TiCu2 [P6/mmm] | MACE-MPA-0 (machine-learned potential) | lowest optical phonon at the zone centre (negative if imaginary) 44.50 cm⁻¹
monoclinic AlAsGa3N3 [#6] | DFT-PBEsol | lowest optical phonon at the zone centre (negative if imaginary) 59.74 cm⁻¹